Computed values

surface dissociation step H2(ad) → 2 H(ad) on molybdenum(321) with a pre-existing fluorine coverage of 10.8 atoms per nm², slab area 1.11 × 10⁻¹⁴ cm² per cell by optB88-vdW//rev-vdW-DF2 (remark: the same calculation in rev-vdW-DF2 missed its lab check on clean surfaces' barriers; it binds differently on the clean surface) → ETS(covered) − ETS(clean), both relative to the gas phase 0.78 eV
gaseous Zr(SiCl3)Cl3, name: trichloro(trichlorosilyl)zirconium by PBE0-D3(BJ)//ωB97X-D3(BJ) (remark: not checked against measurements) → vertical ionization potential 9.58 eV, adiabatic ionization energy (rearranged cation) 8.71 eV, vertical electron affinity 1.91 eV, adiabatic electron affinity (AEA) 2.38 eV, vertical electron detachment energy of the anion 2.82 eV
gaseous GeBr3I, name: tribromoiodogermane by ωB97M-V//ωB97X-D3(BJ) (remark: not checked against measurements; probably a little low, as the bonds to iodine come out too short) → vertical electron affinity 1.42 eV, vertical electron detachment energy of the anion 3.35 eV
holes self-trapped as a peroxide in the +2 charge state in amorphous indium gallium oxide (In:Ga atomic ratio 2:1), on atoms within a few Å of an O site at the top of the valence band, originally bonded to In at 2.14 Å, In at 2.19 Å, In at 2.20 Å, In at 2.27 Å, Fermi level at the conduction band minimum, against the perfect film by DD-PBE0 (remark: a learned potential made the glass; not checked against measurements, and a related check on crystals missed; one site in one model) → formation energy in charge state +2 2.96 eV
gas-phase dissociation BCl2(OiPr) → BCl(OiPr) + Cl by B2GP-PLYP-D3(BJ)//ωB97X-D3(BJ) (remark: not checked against measurements) → bond cleavage energy at 0 K 5.07 eV
elementary step CHOH* + * → HCO* + H* on C54-TiSi2(111) with Si termination by harmonic transition-state theory on r2SCAN+rVV10//rev-vdW-DF2 (remark: the same calculation in rev-vdW-DF2 missed its lab check on barriers) → base-10 logarithm of the forward reaction rate constant in s⁻¹ at 200 °C 8.3, base-10 logarithm of the forward reaction rate constant in s⁻¹ at 300 °C 9.1, base-10 logarithm of the forward reaction rate constant in s⁻¹ at 400 °C 9.7, base-10 logarithm of the per-site reverse rate constant in s⁻¹ at 300 °C and unit coverages 1.5
clean Ru(0001) vs. amorphous SiO2 with 4.1 OH/nm², initial uptake of MoCl5 after the inhibitor trimethoxy(propyl)silane (100 Pa; a layer with a one-molecule gap in each cell wherever it stays), gas-phase precursor at a pressure of 10 Pa by transition-state theory on rev-vdW-DF2//r2SCAN+rVV10 (no better than guessing on published processes) (remark: this method missed its lab check on sticking probabilities; first steps on ideal surfaces, not a film's selectivity; one patch of a glass that a learned potential made; the slab has a lower form; this approach missed its lab check on selectivity; uptake on Ru(0001) may be too high; uptake on SiO2 may be too low) → base-10 logarithm of the uptake rate on Ru(0001) relative to SiO2 at 250 °C 2.0, base-10 logarithm of the uptake rate on Ru(0001) relative to SiO2 at 400 °C 2.5, base-10 logarithm of the uptake rate on Ru(0001) relative to SiO2 at 550 °C 2.8
antipolar orthorhombic (Pbca) ZrO2 doped with 6.25 cat.% Si, +2% biaxial strain relative to the polar phase's (001) plane, lowest-energy orientation for this phase, one Zr30Si2O64 SQS cell by LDA (remark: not checked against measurements) → calculated band gap Eg (counting any defect levels) 3.50 eV
amorphous 1:3:2 indium-gallium-zinc oxide, O atom (bonded to 2 In and 1 Ga; 2.77 Å from the defect) at an O vacancy holding two H (charge +2; as one H on metal and a hydroxyl; the missing O was bonded to 2 In, 1 Ga and 1 Zn; nearest metals Ga at 1.7 Å, In at 2.2 Å, Zn at 2.6 Å, In at 2.7 Å and Ga at 3.7 Å) by HSE06 on r2SCAN geometries (remark: such values missed their lab check; a learned potential made the glass) → ¹⁷O quadrupolar coupling constant C_Q 3.53 MHz
gaseous Nb(SH)3⁺, doublet, cation of: tris(sulfanyl)niobium by ωB97X-D3(BJ) → shortest distance from the central niobium atom to a ligand sulfur atom 2.264 Å, longest Nb(center)–S(ligand) distance 2.279 Å, smallest angle between two Nb–S bonds at the same Nb atom 107 °, maximum S–Nb–S valence angle 113 °
zinc blende GaN doped with 41.7% Sc on the cation sites, zero stress, one Ga28Sc20N48 special quasirandom structure (SQS) by r2SCAN (remark: not checked against measurements) → energy relative to the wurtzite phase 45.2 meV per formula unit
V_O in a-In-Zn-O (In:Zn = 1:2), independent structural model 6 with 156 atoms by HSE06 (relaxed in HSE06) (remark: a learned potential made the glass; not checked against measurements; the RPA puts such levels lower in energy) → depth of the thermodynamic transition level ε(+2/0) below the CBM, using the most stable site for each charge -0.31 eV
Si dangling-bond defect backed by Ge, O and Si, one each, near the interface of HfO2/SiO2 on Si0.75Ge0.25(001) strained to Si, 0.6 Å into the Si0.75Ge0.25 from interface 1, the upper (001) face of Si0.75Ge0.25 against SiO2, total charge 0, reaction: Si• + HCl → Si-Cl + H by RPBE (remark: one path at one site in one model; the released atom ends up bonded, not free; an end point may not be fully relaxed; the products have a lower arrangement; not checked against measurements) → EFS − E(DB⁰) − E(HCl, gas) 0.79 eV
polar orthorhombic HfO2 (space group Pca2₁), (101) film, biaxial strain ε = -2%, uniform switching, tetragonal pathway by r2SCAN+rVV10 → average volume per cation in the transition-state structure 32.81 Å^3, calculated band gap Eg (at the transition state) 5.33 eV
am-SiO2 with a surface concentration of 4.1 Si-CH3 moieties per nm², N atom (in a molecule with no bond to the surface; bonded to H, N and C; donating an H bond to O) of intact adsorbed benzotriazole, at a coverage of 0.69/nm² by PBEsol ΔSCF on r2SCAN+rVV10 geometries (remark: not checked against measurements; one small patch, and a learned potential made the glass) → core-level N 1s binding-energy shift (relative to N bonded to H, C and N in gaseous benzotriazole) -1.54 eV
the gas-phase dissociation GeCl3(O2CH)⁺ → GeCl3 + O2CH⁺ (rearranged) by ωB97M-V//ωB97X-D3(BJ) (remark: not checked against measurements) → ΔE of dissociation at 0 K 0.82 eV